Calculated properties

compound, space group, system, theory, remark, result
the reaction Ti(NH3)Br4* → Ti(NH2)Br4* + H* on N/Ti-terminated TiN(100), -, -, harmonic transition-state theory on optB88-vdW//rev-vdW-DF2, the same calculation in rev-vdW-DF2 missed its lab check on barriers; a much lower path may exist, "log10 k_fwd (s⁻¹) at 200 °C -4.5; log10 k_fwd (s⁻¹) at 300 °C -1.6; log10 k_fwd (s⁻¹) at 400 °C 0.4; 300 °C reverse rate constant per site at unit coverages, log10(k/s⁻¹) 4.1"
diamond-cubic Ge, Fd-3m, "vacancy of Ge, net spin 1 μB at charge -3 and 0 μB at charge -4", HSE, -, charge-state transition level (3-/4-) referenced to the VBM 0.73 eV; charge-state transition level (3-/4-) under the CBM 0.06 eV